Computed values

| Formula | Space group | Method | Plasma frequency [eV] | Rms Fermi velocity [×10⁵ m/s] | Resistivity times mean free path [×10⁻¹⁶ Ω m²] | Lowest plasma frequency [eV] | Highest plasma frequency [eV] | Resistivity times mean free path along best axis [×10⁻¹⁶ Ω m²] |
|---|---|---|---|---|---|---|---|---|
| orthorhombic BiSr<sub>2</sub>Sb<sub>2</sub> | Immm | r2SCAN+rVV10 | 4.36 | 7.70 | 22.6 | 1.12 | 6.70 | 10.5 |